Q: What does DFT-PBEsol give for Be₄OsGe (F4̄3m) (at the lattice parameters of Be₄FeGe)?
A: The DOS within ~0.2 eV of E_F is 0.138 states/eV per atom, the VRH shear modulus G is 110.1 GPa, the Young's modulus E in the Hill approximation is 291.2 GPa, the C11 is 528.2 GPa, the C12 is 145.6 GPa and the C44 is 74.75 GPa.

Q: What does DFT-PBEsol give for La₂PtAs₂ (P6₃/mmc) (biaxial ε_∥ = +1.5%, (0001) plane)?
A: The volume per atom is 25 Å³ per atom.

Q: What does DFT-PBEsol give for Ag₂AlInO₄ (P2/m)?
A: The hole effective mass m_h* harmonically averaged over directions is 0.696 m_0, the VRH shear modulus G is 45.41 GPa, the Young's modulus E in the Hill approximation is 123.3 GPa, the Poisson's ratio (Voigt–Reuss–Hill average) is 0.357 and the longitudinal acoustic velocity (polycrystalline average) is 5.453 km/s.

Q: What does SOGGA11 give for Mo₅Cu (C2/m)?
A: The DOS within ~0.2 eV of E_F is 0.769 states/eV per atom.

Q: What does DFT (LDA) give for HfTaSe₄ (P3̄m1)?
A: The DOS within ~0.2 eV of E_F is 0.424 states/eV per atom.

Q: What does DFT-PBEsol give for stannite-type Cu₂ZnSiTe₄ (uniaxial strain ε = +1.5% along [110])?
A: The E_strained − E_unstrained is 1.067 meV/atom and the tension-positive uniaxial stress is 1.019 GPa.

Q: What does DFT-PBEsol give for Li2YbErF8 (I-4) (remark: 4f moments left out)?
A: The net magnetic moment μ is 0.2 μ_B/atom.

Task: estimate the MGGAC result for BaYCo₂O₅ (P4/mmm) (FM spin arrangement).
Answer: DOS within ~0.2 eV of E_F 0.349 states/eV per atom, spin polarization around the Fermi energy -57.53 % and maximum spin magnetic moment on a single atom 2.492 Bohr magnetons

Task: estimate the DFT-r2SCAN result for Na2VS2F (C2/m) (+3.38% shear strain between [010] and [100]).
Answer: maximum spin magnetic moment on a single atom 1.663 Bohr magnetons

Task: estimate the MGGAC result for NbTa₃Co₇Cu (P3m1) (+4.5% [11̄00]/[0001] shear strain).
Answer: DOS within ~0.4 eV of E_F 0.920 states/eV per atom, spin polarization around the Fermi energy 14.74 % and maximum spin magnetic moment on a single atom 1.566 Bohr magnetons

Q: What does DFT-PBEsol give for Ti3Ir2NiIn2Si (Amm2) (Pm order with 55% unlike pairs)?
A: The formation energy from the elements is -0.6 eV atom⁻¹.

Q: What does WC give for Nb3P2 (P4/mbm)?
A: The DOS within ~0.2 eV of E_F is 0.677 states/eV per atom.

Task: estimate the DFT-r2SCAN result for Cu₇Si₂ (P3̄m1) (12 GPa).
Answer: a 3.954 Å, c-axis lattice parameter 7.282 Å, ρ 8.438 g/cm^3, mean NN distance 2.389 Å, shortest center-to-vertex distance in the Cu coordination polyhedron 2.363 Å and distance from copper to the furthest atom in its first coordination sphere 2.818 Å

Task: estimate the PET-OMAD-S (machine-learned potential) result for Sc₃S₂ (R3̄m).
Answer: compression modulus 83 GPa

Task: estimate the SG4 result for KBa₂BiO₅ (Immm) (biaxial ε_∥ = -0.5%, (010) plane).
Answer: theoretical band gap E_g 1.6 eV

Task: estimate the DFT-PBEsol result for CdZn2SeTe2 (P3m1) (+0.75% uniaxial strain along [11-20]).
Answer: volume per atom 28 Å³ per atom

Q: What does MACE-MPA-0+D3(BJ) (machine-learned potential) give for CaLa₂O₄ (Fd3̄m)?
A: The lowest zone-centre optic mode frequency (negative when imaginary) is 54.30 cm^-1.

Task: estimate the HSE06+D3(BJ) result for Li4NI (P4/nmm).
Answer: theoretical band gap E_g 1.0 eV

Q: What does OFR2 give for Mg₃Pt₂Ga₄ (C2/m) (remark: doubtful: it includes the strain energy of another functional's geometry)?
A: The formation energy from the elements is -0.6 eV atom⁻¹.

Q: What does PET-MAD-S 1.6 (machine-learned potential) give for Cu2CdSiS3Te (Cm)?
A: The lowest zone-centre optic mode frequency (negative when imaginary) is 51.19 cm^-1.

Q: What does MS-PBEl give for RaAs₂O₆ (P3̄1m)?
A: The formation energy from the elements is -1.7 eV atom⁻¹.

Q: What does vdW-DF-cx give for anti-Ruddlesden–Popper Ca4As2O (I4/mmm) (-1.5% biaxial strain in the (100) plane)?
A: The hole effective mass m_h* harmonically averaged over directions is 0.350 m_0.

Task: estimate the DFT-PBEsol result for Cr₆SnP (Pm3̄) (remark: without LO-TO splitting).
Answer: highest phonon wavenumber at q = 0 (without LO–TO splitting) 334 cm^-1

Q: What does DFT (LDA) give for CeIr₃B (Pm3̄m)?
A: The theoretical band gap E_g is 0.0 eV.

Q: What does MACE-MPA-0 (machine-learned potential) give for Mg₃WO₆ (R3)?
A: The C44 is 65.45 GPa, the Poisson's ratio (Voigt–Reuss–Hill average) is 0.276, the longitudinal acoustic velocity (polycrystalline average) is 6.713 km/s, the transverse elastic wave velocity in the polycrystal is 3.732 km/s and the Debye temperature (elastic) is 555.2 K.

Q: What does r2SCAN+rVV10 give for Cu₃Si (Fm3̄m)?
A: The volume per atom is 12 Å³ per atom.

Q: What does r2SCAN-L give for Ca₄Al₄P₄CN₃ (I4mm)?
A: The DOS within ~0.4 eV of E_F is 0.297 states/eV per atom.

Q: What does SevenNet-0+D3(BJ) (machine-learned potential) give for C8H4F2O2 (C2/c) (remark: doubtful: it relaxed to a cell whose proportions differ from the given one's by over 8%)?
A: The volume per atom is 12 Å³ per atom.

Task: estimate the DFT-PBEsol result for TiNb₄ (C2/m) (uniaxial strain ε = +0.8% along [100]).
Answer: DOS within ~0.2 eV of E_F 1.449 states/eV per atom, E_strained − E_unstrained 0.343 meV/atom and tension-positive uniaxial stress 1.006 GPa

Task: estimate the BLYP result for Ca₂Ir₃As₄ (P4mm) (at the lattice parameters of Ca₂Co₃As₄).
Answer: DOS within ~0.2 eV of E_F 0.380 states/eV per atom

Task: estimate the optB88-vdW result for Hf2ZrTiO8 (C2/m) (+1.5% biaxial strain in the (001) plane).
Answer: theoretical min. direct gap 2.460 eV

Q: What does DFT-r2SCAN give for Ta4Co7Ag (R-3m) (-2% uniaxial strain along [1-100])?
A: The volume per atom is 13 Å³ per atom.